First-principles data

Crystal & Symmetry & System & Method & Remark & Result \\
\hline
the gas-phase dissociative electron attachment e⁻ + Sc(OH)2 → Sc(OH)⁻ + OH & - & - & B2GP-PLYP-D3(BJ)//ωB97X-D3(BJ) & not checked against measurements & thermochemical threshold energy at 0 K 4.79 eV \\
extra Cu atom in low-density amorphous SiO2 & - & charge state 0, averaged over the lowest-energy site in each cell & r²SCAN+rVV10 on r²SCAN geometries & not checked against measurements; the glass is a bond-switching model & solution energy (against bulk Cu) 3.57 eV; solution energy (against a free Cu atom) -0.56 eV \\
amorphous In2O3 & - & O atom (bonded to 3 In; 2.82 Å from the defect) at interstitial H (charge -1; as H on metal; nearest metals In at 1.8 Å, In at 2.0 Å, In at 3.1 Å, In at 3.4 Å and In at 3.4 Å) & LAK on r²SCAN geometries & such values missed their lab check; a learned potential made the glass; usually not the lowest form at this charge; includes a lasting rearrangement of the glass & quadrupole coupling C_Q of ¹⁷O 4.08 MHz \\
gas-phase formation of GeCl3I and AlClI2 from GeCl4 and AlI3 via ligand exchange & - & - & PBE0-D3(BJ)//ωB97X-D3(BJ) & not checked against measurements & activation enthalpy at 298 K (from separated reactants, singlet path) 24.5 kJ/mol \\
bare NiAl(110) & - & surface Al atom (bonded to 6 Ni and 4 Al, and to O of the adsorbate; 0.1 Å above the adsorbate-free surface's top heavy atom) beside intact adsorbed H2O, coverage 1.08 per nm² & r²SCAN on r²SCAN+rVV10 geometries & - & Bader charge of Al (ground state) 1.75 e; Bader charge of Al (with the core hole, counting its charge) 0.30 e \\
ZnO (zinc monoxide) & - & S atom occupying an O lattice site, neutral defect, directionally averaged & r²SCAN + T-matrix and Boltzmann transport & this method missed its lab check & threshold defect concentration (lowering the lattice thermal conductivity at 300 K by 10%) 4.4e+19 cm⁻³; threshold defect concentration (lowering the lattice thermal conductivity at 300 K by 50%) 8.2e+20 cm⁻³ \\
NbSi2 (niobium disilicide) & P6222, no. 180 & single Si self-diffusion hop by the vacancy mechanism, jump vector (0.32, 0.16, 0.33) in fractional coordinates, jump length 2.56 Å & DFT-r2SCAN & not checked against measurements & energy barrier 0.85 eV \\
Cr–Ta pair (neutral atoms, isolated) & - & zero of energy at infinitely separated atoms, lowest electronic state obtained & scalar-relativistic PBE0 & not checked against measurements & interaction energy (0.7 Å apart) 649.5 eV; interaction energy (0.8 Å apart) 362.6 eV; interaction energy (0.9 Å apart) 206.4 eV \\
Si–O scission by 2 HF(aq) in the SiF3-OSiH3 cluster representing SiO2 & - & reactants plus 3 explicit H2O, preformed etchant complex conc. 1 M, associative mechanism & DLPNO-CCSD(T)/CBS//B3LYP-D4 plus ωB97M-V/SMD solvation & this method missed its lab check & Gibbs energy barrier at 25 °C (largest rise from the reactants or any minimum reached first) 42.3 kJ/mol; log10 of the Eyring rate per bond in s⁻¹ (25 °C, 1 mol/L of preassociated etchant) 5.4 \\
gas-phase dissociative ionization e⁻ + ZnMe2(NCMe) → ZnMe2 + MeCN⁺ + 2 e⁻ & - & NCMe: acetonitrile & PBE0-D3(BJ)//ωB97X-D3(BJ) & not checked against measurements & thermochemical threshold energy at 0 K 11.94 eV \\
reaction NH3* + Cl* → NH2* + HCl* on Si-terminated tetragonal MoSi2(112) & - & - & rev-vdW-DF2 & not checked against measurements & reaction energy (each species adsorbed separately) 1.17 eV \\
OH-terminated α-cristobalite SiO2(101) bearing 4.9 single Si–OH groups per square nanometer & - & surface O atom (bonded to H and Si, and to Hf of the adsorbate; level with the adsorbate-free surface's top heavy atom) beside the adsorbed product of the step O-HfCl(OH)2* + H2O → O-Hf(OH)3* + HCl (earlier: HfCl4 binds at O-H and loses Cl as HCl, then H2O replaces the grafted group's Cl with OH, releasing HCl (twice)), at a coverage of 0.61/nm² & r²SCAN ΔSCF on r²SCAN+rVV10 geometries & its lab check passed, but had no case like this; the product may have lower forms & core-level O 1s binding energy (from the vacuum level of the adsorbate-free surface, calibrated to one measured line) 539.69 eV; core-level O 1s binding-energy shift (relative to the substrate's own line) 1.72 eV; initial-state part of the O 1s shift (relative to the substrate's own line) 1.39 eV; final-state (screening) part of the O 1s shift (relative to the substrate's own line) 0.33 eV \\
amorphous indium zinc oxide with an atomic In:Zn ratio of 1:3 & - & O atom (neighbours Zn at 1.97 Å (which has 5 O), Zn at 2.00 Å (4 O), In at 2.13 Å (5 O), In at 2.16 Å (6 O); 2.56 Å from the defect) at interstitial H (charge -1; as H on metal; nearest metals In at 2.0 Å, In at 2.1 Å, Zn at 2.4 Å, Zn at 2.6 Å and Zn at 2.7 Å) & LAK on r²SCAN geometries & such values missed their lab check; a learned potential made the glass; usually not the lowest form at this charge & quadrupole coupling C_Q of ¹⁷O -0.50 MHz; field-gradient asymmetry η 0.65 \\
amorphous InGaZnO4 of low density (4.75 g/cm³) & - & Zn atom (neighbours O at 1.82, 2.00, 2.02 and 2.04 Å; nearest metal In at 2.77 Å), defect-free, quenched sample 5 & HSE06 ΔSCF on r²SCAN geometries & not checked against measurements; a learned potential made the glass & core-level Zn 2p binding-energy shift (relative to its element's mean in the defect-free film) 0.07 eV \\
an O vacancy with added 2 H near the interface of amorphous HfO2 on amorphous InGaZnO4 & - & 6.3 Å into the amorphous InGaZnO4 from interface 1 & DFT-r2SCAN & one site in one model; one charge is only metastable; the glass itself may hold the carrier; the passivant doesn't stay bonded at the defect; a nearby site is lower; a lower state of another sort isn't counted; includes a wider rearrangement of the stack; the same calculation in HSE06 missed its lab check & transition level above valence band of amorphous InGaZnO4 (+4/+2) 1.67 eV \\
gas-phase reaction BCl2(OiPr) → BCl2(OH) + propene & - & - & ωB97M-V//PBE0-D3(BJ) & not checked against measurements & reaction enthalpy at 298 K 69.6 kJ/mol; Gibbs energy of reaction at 298 K and 1 bar 18 kJ/mol; Gibbs energy of reaction at 500 K and 1 bar -19 kJ/mol; Gibbs energy of reaction at 700 K and 1 bar -55 kJ/mol \\
Sr3Ti2O7:Ca (Ruddlesden-Popper structure, 4 Ca in place of Sr per 2 f.u.) & - & lowest arrangement found, stress-free, space group Cmc21, the ideal Ruddlesden-Popper cell's axes a ≤ b & DFT-PBEsol & the same calculation in PBEsol on the r2SCAN+rVV10 structure missed its lab check & optical permittivity along a 5.46; optical permittivity along b 5.46; optical permittivity along c 5.25 \\
amorphous HfO2 with 6.7 F per nm² & - & band of the antisymmetric Hf-O stretch of O bonded to three Hf (mixed with the Hf-F stretch of F bonded to Hf; skeletal bend at Hf bonded to F and five O; one mode per cell), 1.2 nm² cell & DFT-PBEsol & not checked against measurements; one small patch, and a learned potential made the glass & infrared intensity (per cell, field normal to the surface) 3.2 km/mol \\
NbC (columbium carbide) & Fm-3m, no. 225 & H_i migration, tunneling neglected & PBEsol + harmonic transition-state theory on rescaled r²SCAN geometries and vibrations & not checked against measurements; the barrier differs much at the rougher settings that chose the path; most of the impurity would be trapped at vacancies, so a measured diffusivity would be lower & log10 of the diffusivity in m²/s (100 °C) -9.6; log10 of the diffusivity in m²/s (400 °C) -8.1; log10 of the diffusivity in m²/s (800 °C) -7.4; activation energy of diffusion (Arrhenius slope at 400 °C) 0.26 eV; log10 of the diffusion prefactor D0 in m²/s (400 °C) -6.2 \\
Si vacancy in the terminating Si layer of C49 TiSi2(010) & - & bulk-terminated, minimum-surface-energy termination & RPBE + transition-state theory with r²SCAN vibrations & the same calculation in r2SCAN missed its lab check on pure metals' adatoms; this ideal face wouldn't be stable in equilibrium & log10 of the defect's own diffusion coefficient in cm²/s at 300 °C (across [100]) -7.0; log10 of the surface mass-transport diffusivity δD in cm³/s at 100 °C (across [100], stoichiometric crystal) -24.1; log10 of the surface mass-transport diffusivity δD in cm³/s at 300 °C (across [100], stoichiometric crystal) -19.8; log10 of the surface mass-transport diffusivity δD in cm³/s at 400 °C (across [100], stoichiometric crystal) -18.6 \\
amorphous C96H54 (a-C:H, [H] = 36 at.%) & - & one H2O molecule, lowest-energy site in one cell, centered 2.35 Å from the nearest atom of the pristine glass, shortest H–H contact 1.95 Å & PBE0-D3(BJ) on r²SCAN+rVV10 geometries & not checked against measurements; the glass is a bond-switching model; for the intact gas, which may also react with the glass & solution energy (from the free gas, negative if bound) -0.37 eV \\
Si (elemental silicon) & - & Ir interstitial, M_tot = 1 μ_B at q = 0, M_tot = 0 μ_B at q = -1 & DFT-HSE06 & - & transition level above valence band (0/-1) 0.63 eV; transition level below conduction band (0/-1) 0.51 eV \\
Al(CH3)ClI* → AlClI* + CH3* step on the Al-terminated (110) facet of γ-TiAl & - & - & harmonic transition-state theory on rev-vdW-DF2 & this method missed its lab check on barriers & log10 of the forward rate constant in s⁻¹ (200 °C) 8.8; log10 of the forward rate constant in s⁻¹ (300 °C) 9.4; log10 of the forward rate constant in s⁻¹ (400 °C) 9.8; log10 of the backward rate constant in s⁻¹ (300 °C, per site at unit coverages) 10.9; log10 of the reaction probability per collision from the gas (300 °C) 0.0 \\
freestanding (10-10)-oriented film of wurtzite GaN (P63mc, 3 cation layers thick) & - & zero adsorbate coverage & r²SCAN+rVV10 & not checked against measurements & surface stress along the cell's 3.19 Å edge (positive if tensile) -1.96 N/m; surface stress perpendicular to the cell's 3.19 Å edge (positive if tensile) -1.29 N/m; magnitude of the shear surface stress along the cell's 3.19 Å edge 0.00 N/m \\